Simulation summary

Calculations on Y<sub>6</sub>Zr<sub>3</sub>O<sub>13</sub>Cl<sub>2</sub>F<sub>2</sub> [R-3m, No. 166] with r2SCAN+rVV10 yield a calculated energy gap of 2.60 eV.

Calculations on the (11-26) face of Zr<sub>9</sub>O<sub>2</sub>N<sub>4</sub> [P-3c1, No. 165] with r²SCAN yield a surface energy of 2.11 J/m^2.

Calculations on Ba<sub>3</sub>Pt<sub>2</sub>ZrO<sub>9</sub> [P6<sub>3</sub>/mmc, No. 194] with r²SCAN yield a mean atomic volume of 14.3 A^3/atom.

With r2SCAN+rVV10, we obtain for Sn4O5F6 [C2/m] a calculated energy gap of 2.57 eV.

With r²SCAN, we obtain for NiIrSi [F-43m, No. 216] a net magnetization of 0.00 μ_B/atom.

With r²SCAN, we obtain for SiN (silicon mononitride) [P-3m1, No. 164] a calculated direct band gap of 3.27 eV.

With r2SCAN+rVV10, we obtain for DyY<sub>3</sub>S<sub>6</sub> [P2<sub>1</sub>/m, No. 11] a ΔH<sub>f</sub> of -2.42 eV atom⁻¹.

With r²SCAN, we obtain for the (010) face of Sr<sub>4</sub>La<sub>3</sub>Ge<sub>13</sub> [Cmcm, No. 63] a surface energy of 0.39 J/m^2.

Calculations on the (110) surface of ZnGa2SiP4 [I-42m] with r²SCAN yield a surface energy of 0.95 J/m^2.

With r²SCAN, we obtain for the (100) surface of xenotime YPO4 [I41/amd] an E<sub>vac</sub> − E<sub>VBM</sub> of 7.54 eV.

With r²SCAN, we obtain for LiNi<sub>4</sub>Co<sub>4</sub>Ga<sub>3</sub>O<sub>16</sub> [C2, No. 5] a calculated direct band gap of 0.23 eV.

With r²SCAN, we obtain for Li2B6C15N3 [P-62m] a mean atomic volume of 9.6 A^3/atom.

Calculations on interstitial He in CsPt8Si8 [C2/m] with r²SCAN yield an E<sub>bind</sub> (single He interstitial) of -0.17 eV, a relaxation volume of one He interstitial of 1.0 Å^3 and a difference in total cell magnetic moment (with minus without one interstitial He atom) of 0.00 Bohr magnetons.

With r2SCAN, against HSE06's band edges, we obtain for a Cs<sub>Ba</sub> center in BaO (barium oxide) [P6<sub>3</sub>/mmc, No. 194] an acceptor transition level of the dopant relative to the valence-band maximum of 0.46 eV and a depth ΔE of the deepest defect level from the closer of E<sub>c</sub> and E<sub>v</sub> of 0.46 eV.

Calculations on Si<sub>3</sub>P<sub>4</sub> [I-42m, No. 121] with r²SCAN yield a mean atomic volume of 19.0 A^3/atom.

Calculations on KPd4Se2Br4 [P-42m] with r²SCAN yield a ΔH<sub>f</sub> of -0.65 eV atom⁻¹.

Calculations on Ca<sub>2</sub>HfO<sub>4</sub> [Pbca, No. 61] with r²SCAN yield a mean atomic volume of 13.8 A^3/atom.

With r2SCAN with independent particles and G0W0's gap, at 589 nm, we obtain for TlGa<sub>9</sub>(OH)<sub>10</sub>F<sub>20</sub> [P-1, No. 2] (gap: G0W0, wavelength: 589, thickness: 500) a n at 589 nm (for ħω < direct E<sub>g</sub>) of 1.53 and a birefringence Δn at 589 nm for a photon energy below the direct gap of 0.043.

With r²SCAN, we obtain for Rb<sub>5</sub>NaAl<sub>3</sub>O<sub>3</sub>(BO<sub>3</sub>)<sub>3</sub> [P1, No. 1] a net magnetization of 0.00 μ_B/atom.

With r²SCAN, we obtain for MgBe2(PO4)2 [P21/c] a ΔH<sub>f</sub> of -2.73 eV atom⁻¹.

Calculations on interstitial H in Ru3Al2Si [Cmmm] with r²SCAN yield an E<sub>bind</sub> (single H interstitial) of -0.52 eV, a relaxation volume of one H interstitial of 3.0 Å^3 and a difference in total cell magnetic moment (with minus without one interstitial H atom) of 0.00 Bohr magnetons.

Calculations on Mn<sub>5</sub>Al<sub>2</sub>B<sub>2</sub> [Cmce, No. 64] with r²SCAN yield a modulus of rigidity of 92 GPa and a modulus of elasticity in tension of 220 GPa.

Calculations on Li<sub>2</sub>AgGaSiS<sub>5</sub> [P2<sub>1</sub>, No. 4] with HSE06 yield a net magnetization of 0.00 μ_B/atom.

With r²SCAN, we obtain for Li<sub>2</sub>GdSiO<sub>3</sub>N [Cm, No. 8] a modulus of rigidity of 71 GPa and a modulus of elasticity in tension of 180 GPa.

With r2SCAN+rVV10, we obtain for Ni<sub>6</sub>P<sub>2</sub>S [P-62m, No. 189] a compression modulus of 197 GPa.

With r²SCAN, we obtain for Ni<sub>2</sub>InSi<sub>2</sub> [I4/mmm, No. 139] a mean atomic volume of 14.7 A^3/atom.

With r2SCAN+U with 2 eV on Cr, we obtain for CrNbMo<sub>2</sub>O<sub>10</sub> [P2<sub>1</sub>/m, No. 11] (u: Cr 2) an OER overpotential of 0.49 V, a ΔG_O* − ΔG_OH* of 1.53 eV and an OH* binding free energy ΔG_OH of 1.72 eV.

Calculations on TiW<sub>2</sub>Au [P4/nmm, No. 129] with r²SCAN (remark: the magnetic order is undecided) yield a largest local moment of 0.93 Bohr magnetons, a saturation magnetization of 0.13 T, a Fermi-level spin polarization magnitude of 8 % and a lowest energy among non-FM spin configurations, referenced to FM of -1 meV per magnetic atom.

Calculations on Tl<sub>4</sub>PbTe<sub>3</sub> [I4/mcm, No. 140] with r2SCAN+rVV10 yield a ΔH<sub>f</sub> of -0.39 eV atom⁻¹.

With r2SCAN+rVV10, we obtain for Y2Al2Si2As [R-3m] a modulus of rigidity of 54 GPa and a modulus of elasticity in tension of 133 GPa.

With RPBE, we obtain for the (11-20) face of TiRu<sub>2</sub>OsAl<sub>2</sub> [P-3m1, No. 164] a ΔE<sub>ads</sub> of undissociated N<sub>2</sub> at the RPBE level of -0.88 eV.

Calculations on Pd2PtGe [Pnma] with r²SCAN yield a compression modulus of 168 GPa.